DFT results

SCAN gives the (11-20) surface of GeC5 in P3m1 (4.1 Å film) a WF of 5.34 eV.